DFT results

compound & symmetry & case & method & result \\
\hline
Au$_3$Cd & Pm$\bar{3}$m & - & DFT-PBE & free-carrier plasma energy averaged over all directions 8.314 eV; orientation-averaged ρλ product 9.161 10⁻¹⁶ Ω m² \\
CuAl & R$\bar{3}$m & - & DFT-PBE & free-carrier plasma energy averaged over all directions 7.398 eV; Drude plasma frequency for light polarized in the basal plane 7.440 eV; c-axis Drude plasma frequency 7.314 eV; orientation-averaged ρλ product 9.395 10⁻¹⁶ Ω m²; in-plane ρλ product 9.264 10⁻¹⁶ Ω m²; ρ$_{0λ}$ along c 9.668 10⁻¹⁶ Ω m² \\
LaPb3 & Pm-3m & on the lattice of LaIn3 & DFT-PBE & free-carrier plasma energy averaged over all directions 6.728 eV; orientation-averaged ρλ product 10.33 10⁻¹⁶ Ω m² \\
CsCl-type AlIr & - & 8 GPa & DFT-r2SCAN & free-carrier plasma energy averaged over all directions 4.361 eV; orientation-averaged ρλ product 24.21 10⁻¹⁶ Ω m² \\